Task: estimate the PBE0-D3(BJ)//ωB97X-D3(BJ) result for the F-loss channel forming SiOBr⁻ in DEA to gaseous SiOFBr (remark: not checked against measurements).
Answer: thermodynamic threshold (T = 0 K) 2.72 eV

Task: estimate the r2SCAN+rVV10 + harmonic transition-state theory on rescaled rev-vdW-DF2 geometries and vibrations result for N penetration into Al-terminated θ-CuAl2(001) (the most weakly bound atom of an adsorbed layer of 5.5 N atoms/nm² (4 per cell), with the others left on the surface, from its most stable site on the surface to that up to 2.15 Å deep) (remark: not checked against measurements; the saddle leads to a state with a displaced host atom).
Answer: decimal logarithm of the rate constant k in reciprocal seconds at 200 °C -7.2, decimal logarithm of the rate constant k in reciprocal seconds at 300 °C -3.7 and decimal logarithm of the rate constant k in reciprocal seconds at 400 °C -1.2

Task: estimate the harmonic transition-state theory on optB88-vdW//rev-vdW-DF2 result for the reaction Al(CH3)2ClF* → Al(CH3)2Cl* + F* on Al-terminated Al3Ti(110) (remark: the same calculation in rev-vdW-DF2 missed its lab check on barriers; an adsorbate has partly split).
Answer: base-10 logarithm of the per-site reverse rate constant in s⁻¹ at 300 °C and unit coverages 9.7

Task: estimate the optB88-vdW//rev-vdW-DF2 result for CH3C(CH3)(O)NC(CH3)N(ads) → CH3C(CH3)NC(CH3)N(ads) + O(ads) on the Cu(111) surface (remark: the same calculation in rev-vdW-DF2 missed its lab check).
Answer: E_a from the adsorbed reactant 0.72 eV

Q: What does binary-encounter-Bethe (BEB) theory on Hartree-Fock orbitals with an ωB97M-V threshold give for gaseous Fe(CO)4(NH3) (name: amminetetracarbonyliron) (remark: not checked against measurements; its ionization threshold is unsure; Hartree-Fock's electronic state may differ from DFT's)?
A: The Maxwellian electron-impact ionization rate coefficient at T_e = 2 eV is 6.4e-16 m³/s, the Maxwellian electron-impact ionization rate coefficient at T_e = 3 eV is 3.3e-15 m³/s, the Maxwellian electron-impact ionization rate coefficient at T_e = 5 eV is 1.7e-14 m³/s and the Maxwellian electron-impact ionization rate coefficient at T_e = 10 eV is 9.1e-14 m³/s.

Task: estimate the ωB97M-V//r2SCAN+rVV10 result for the etch step CHF3(g) → CF2 (near the surface, with no covalent bond to it) + F (on 1 Hf) + H (on 1 O) (CHF3 breaking its C-F bond) on unmodified (-111) face of monoclinic-phase HfO2 (1.31 nm² cell) (remark: not checked against measurements; a lower path may exist).
Answer: ΔE‡ relative to the adsorbed state 1.21 eV, E_TS − E_separated reactants 0.44 eV, reverse activation energy 0.38 eV and effective barrier, defined as the largest rise from any state to a later state 1.21 eV

Task: estimate the PBE0-D3(BJ)//ωB97X-D3(BJ) result for the gas-phase dissociative ionization e⁻ + SiCl3(OMe) → SiCl3 + OCH3⁺ (rearranged) + 2 e⁻ (remark: not checked against measurements).
Answer: thermodynamic threshold (T = 0 K) 12.07 eV

Task: estimate the ωB97M(2)//PBE0-D3(BJ) result for the gas-phase reaction Ru(MeCp)2 → Ru(MeCp) + MeCp (remark: not checked against measurements; far from the other functionals).
Answer: reaction enthalpy for bond cleavage at 298 K 621.6 kJ/mol